formula, symmetry, system, functional, result
CdO8Zn7, No. 156, -1% biaxial strain in the (11-20) plane, MACE-MPA-0 (machine-learned potential), total energy per atom referenced to zero strain 1.332 meV/atom; half-trace of the in-plane stress tensor (compression negative) -1.637 GPa
ReS6V2, No. 8, "+1.5% uniaxial strain along [010], other dimensions held", HSE06+D3(BJ), calculated energy band gap 0.0 eV